CsRbH4N2 (Pm, monoclinic), -3% biaxial strain in the (001) plane; DFT (r2SCAN); theoretical smallest direct gap 2.563 eV
ZnPb3Sn2Te6 (C2/m, monoclinic); DFT (r2SCAN); volume per atom 32.3 Å^3/atom
TiPd7 (Fm-3m); HISS; theoretical band gap Eg 0.00 eV
YScSe2 (R-3m, rhombohedral); DFT (PBEsol); electronic density of states near the Fermi level (within about 0.2 eV) 0.554 states/eV per atom; average vF 6.264 10⁵ m/s; GH 38.76 GPa; Hill Young's modulus EH 101.5 GPa; C11 139.3 GPa; C12 48.73 GPa
Ta3Ru (Pm-3n); hybrid DFT (HSE06) (remark: doubtful: it includes the strain energy of another functional's geometry); formation energy -0.35 eV atom⁻¹
In4AlN5 (I-4m2, tetragonal); GFN1-xTB (tight binding); bulk modulus B 81 GPa
NaAlS2 (R-3m, rhombohedral); MS-B86bl; volume per atom 18.4 Å^3/atom
Hg3Zn4S7 (I-4m2, tetragonal); TASK; orientationally averaged effective hole mass (harmonic average) 0.376 mₑ